With HSE06, we obtain for a (001)-oriented surface of Cu₄MnTe₄ (I4̄2m, No. 121) (17.7 Å slab) a D(E) averaged from about 0.2 eV below to about 0.2 eV above E_F of 0.384 states/eV per atom, a spin polarization around the Fermi energy of 27.50 % and a maximum local spin moment of 4.252 Bohr magnetons.
Calculations on a (112̄0)-oriented surface of HfPo (P6₃/mmc, No. 194) (5.6 Å slab) with HSE06 yield a D(E) averaged from about 0.4 eV below to about 0.4 eV above E_F of 0.497 states/eV per atom.
Calculations on Ta12Cr (R-3m) with r2SCAN yield a mean atomic volume of 18.1 A^3/atom.
With PET-OMat-S (machine-learned potential), we obtain for substitutional Ti in bcc Na (substituted fraction x = 1/32) a substitution energy of 2.75 eV.